DFT results

When CaVO2 (calcium vanadium oxide) (No. 227) is calculated with r2SCAN+U, the density is 4.40 g/cm³ and the energy above competing phases is 30 meV/atom.

We ran r2SCAN on Sc3AlO6 (R-3) and found that its density is 3.90 g/cm³, its energy above competing phases is -1 meV/atom and its cohesive energy is 6.99 eV/atom.

When Cs1 S2 Sb1 (No. 14) is calculated with r2SCAN, the density is 3.92 g/cm³, the energy above competing phases is -22 meV/atom and the cohesive energy is 3.16 eV/atom.

When Cu1 I1 In2 Se3 (No. 8) is calculated with r2SCAN, the density is 5.36 g/cm³, the energy above competing phases is 25 meV/atom and the cohesive energy is 3.09 eV/atom.

We ran r2SCAN on TaNi4Al3 intermetallic (No. 229) and found that its density is 8.21 g/cm³, its energy above competing phases is 100 meV/atom, its cohesive energy is 5.15 eV/atom and its states at Fermi level is 0.56 per eV per atom.

When MgAg6Sn intermetallic (No. 123) is calculated with PBEsol, the density is 9.36 g/cm³, the energy above competing phases is 12 meV/atom and the states at Fermi level is 0.30 per eV per atom.

When NbO(AsO4) (Cc) is calculated with r2SCAN, the density is 4.28 g/cm³, the energy above competing phases is -45 meV/atom and the cohesive energy is 5.47 eV/atom.

When O4 Sb1 Y1 (No. 14) is calculated with r2SCAN, the density is 6.07 g/cm³, the energy above competing phases is -62 meV/atom and the cohesive energy is 5.60 eV/atom.

When FeBrCl (Cmc21) is calculated with r2SCAN+U+rVV10, the density is 4.02 g/cm³ and the energy above competing phases is 10 meV/atom.

When CuHg2InSe4 (copper mercury indium selenide) (No. 8) is calculated with r2SCAN+rVV10, the density is 7.03 g/cm³, the energy above competing phases is 32 meV/atom and the cohesive energy is 2.75 eV/atom.

When GdVB4 (Pbam) is calculated with r2SCAN, the density is 6.85 g/cm³, the energy above competing phases is 7 meV/atom, the cohesive energy is 6.28 eV/atom and the states at Fermi level is 0.21 per eV per atom.

We ran r2SCAN+rVV10 on Sn2O3 (R-3) and found that its density is 5.64 g/cm³, its energy above competing phases is 85 meV/atom and its cohesive energy is 4.77 eV/atom.

When Ca3In4O9 (Cmm2) is calculated with r2SCAN, the density is 4.85 g/cm³, the energy above competing phases is 212 meV/atom and the cohesive energy is 4.76 eV/atom.

We ran r2SCAN+U on SrZnV2O7 (strontium zinc vanadium oxide) (No. 14) and found that its density is 4.16 g/cm³ and its energy above competing phases is 16 meV/atom.

We ran HSE06 on Pr3O4Br (Cmcm) and found that its density is 5.81 g/cm³ and its energy above competing phases is -15 meV/atom.

We ran r2SCAN on Sr3Ni7N4 (strontium nickel nitride) (No. 71) and found that its density is 5.50 g/cm³, its energy above competing phases is 38 meV/atom, its cohesive energy is 4.46 eV/atom and its states at Fermi level is 0.35 per eV per atom.

When Mn2Fe3Al4 (I4/mmm) is calculated with r2SCAN, the density is 5.50 g/cm³, the energy above competing phases is 55 meV/atom, the cohesive energy is 4.10 eV/atom and the states at Fermi level is 0.53 per eV per atom.

We ran r2SCAN on Cu5Zn2Ge (copper zinc germanide) (No. 139) and found that its density is 8.72 g/cm³, its energy above competing phases is 38 meV/atom, its cohesive energy is 3.32 eV/atom and its states at Fermi level is 0.24 per eV per atom.

We ran r2SCAN on Fe14CoAl intermetallic (No. 65) and found that its density is 7.68 g/cm³, its energy above competing phases is 10 meV/atom, its cohesive energy is 4.68 eV/atom and its states at Fermi level is 0.48 per eV per atom.

We ran r2SCAN on Ge1 Si1 Ti1 (No. 43) and found that its density is 5.53 g/cm³, its energy above competing phases is 97 meV/atom, its cohesive energy is 4.84 eV/atom and its states at Fermi level is 0.36 per eV per atom.

When Ni2Zn2Ge (nickel zinc germanide) (No. 164) is calculated with r2SCAN, the density is 7.92 g/cm³, the energy above competing phases is 17 meV/atom, the cohesive energy is 3.45 eV/atom and the states at Fermi level is 0.41 per eV per atom.

We ran r2SCAN on LiSc4Al3 intermetallic (No. 166) and found that its density is 2.84 g/cm³, its energy above competing phases is 16 meV/atom, its cohesive energy is 3.92 eV/atom and its states at Fermi level is 0.62 per eV per atom.

We ran r2SCAN on Ca2FeNbO6 (P21/c) and found that its density is 4.62 g/cm³, its energy above competing phases is -11 meV/atom and its cohesive energy is 6.10 eV/atom.

We ran r2SCAN+rVV10 on Pt (No. 225) and found that its density is 21.43 g/cm³, its energy above competing phases is 1 meV/atom and its cohesive energy is 6.12 eV/atom. Experimentally, it has a density of 21.4 g/cm³ (cubic) and a cohesive energy of 564 kJ/mol (fcc, 0 K).

When Tm4S3 (thulium sulfide) (No. 166) is calculated with r2SCAN+D4, the density is 8.51 g/cm³, the energy above competing phases is 22 meV/atom and the states at Fermi level is 0.35 per eV per atom.

When Ag5Zn4 intermetallic (No. 139) is calculated with r2SCAN, the density is 9.33 g/cm³, the energy above competing phases is 28 meV/atom, the cohesive energy is 2.26 eV/atom and the states at Fermi level is 0.25 per eV per atom.

When BiMoO4 (bismuth molybdenum oxide) (No. 14) is calculated with r2SCAN, the density is 7.39 g/cm³, the energy above competing phases is 46 meV/atom and the cohesive energy is 5.00 eV/atom.

When PtZn3 (I4/mmm) is calculated with r2SCAN, the density is 11.64 g/cm³, the energy above competing phases is -13 meV/atom, the cohesive energy is 2.95 eV/atom and the states at Fermi level is 0.21 per eV per atom.

We ran r2SCAN on Sc6FeSb2 (scandium iron antimonide) (No. 189) and found that its density is 4.73 g/cm³, its energy above competing phases is 19 meV/atom, its cohesive energy is 4.37 eV/atom and its states at Fermi level is 0.65 per eV per atom.

When AuIn3O6 (gold indium oxide) (No. 2) is calculated with r2SCAN+rVV10, the density is 8.65 g/cm³, the energy above competing phases is 18 meV/atom and the cohesive energy is 4.35 eV/atom.

We ran r2SCAN on Pd7Tl intermetallic (No. 225) and found that its density is 12.56 g/cm³, its energy above competing phases is 18 meV/atom, its cohesive energy is 3.95 eV/atom and its states at Fermi level is 1.41 per eV per atom.

We ran r2SCAN+rVV10 on BaY2Se4 (barium yttrium selenide) (No. 62) and found that its density is 5.21 g/cm³, its energy above competing phases is -73 meV/atom and its cohesive energy is 5.43 eV/atom. Experimentally, BaY2Se4 (Pnma) has a density of 5.23 g/cm³ (CaFe2O4 type, pycnometric).